DFT results

Calculations on Zn2Ge3O8 [P4332] with evGW0 from r2SCAN yield an evGW0 direct band gap of 5.66 eV.